Calculated properties

rock salt indium nitride
functional: DFT (PBEsol)
remark: doubtful
near-Fermi-level density of states (DOS, window half-width ≈ 0.2 eV): 0.016 states/eV per atom

W2SiN in P4/mmm, at the lattice parameters of Nb2SiN
functional: DFT (PBE)
near-Fermi-level density of states (DOS, window half-width ≈ 0.2 eV): 0.907 states/eV per atom
mean Fermi velocity ⟨v_F⟩: 3.773 10⁵ m/s

Na3Bi2 in C2/c, -2.4% uniaxial strain along [100]
functional: DFT (PBE)
remark: doubtful
near-Fermi-level density of states (DOS, window half-width ≈ 0.2 eV): 0.291 states/eV per atom

Mn6CuAlC2 (manganese copper aluminum carbide) in P4/mmm
functional: DFT (r2SCAN)
near-Fermi-level density of states (DOS, window half-width ≈ 0.2 eV): 0.428 states/eV per atom
spin polarization near E_F: -13.70 %
largest single-site spin moment (m_max): 2.966 μB

iron palladium in Pm-3m
functional: DFT (PBEsol)
remark: not the ground state
near-Fermi-level density of states (DOS, window half-width ≈ 0.2 eV): 1.443 states/eV per atom
mean Fermi velocity ⟨v_F⟩: 2.828 10⁵ m/s
spin polarization near E_F: -83.50 %
largest single-site spin moment (m_max): 3.063 μB
energy relative to the CuPt-type phase: 67.88 meV/atom
experimental value: FePd (CuAu type, P4/mmm): ordered moment = 2.9 μB (for Fe, ordered state)

HfNb2CN2 in P-3m1
functional: DFT (PBE)
near-Fermi-level density of states (DOS, window half-width ≈ 0.2 eV): 0.362 states/eV per atom
orientationally averaged unscreened plasma frequency: 6.954 eV
ħω_p,ab: 7.224 eV
c-axis Drude plasma frequency: 6.382 eV
orientation-averaged ρλ product: 7.846 10⁻¹⁶ Ω m²
product of resistivity and electron mean free path in the ab plane: 7.349 10⁻¹⁶ Ω m²

CuGaAl in Fmmm, -1.5% biaxial strain in the (001) plane
functional: DFT (PBEsol)
near-Fermi-level density of states (DOS, window half-width ≈ 0.2 eV): 0.310 states/eV per atom
strain energy: 3.959 meV/atom
avg. in-plane stress (+ = tension): -2.762 GPa

Sr2TiTaO6 (strontium titanium tantalum oxide) in P4/mmm
functional: DFT-LDA
near-Fermi-level density of states (DOS, window half-width ≈ 0.2 eV): 0.204 states/eV per atom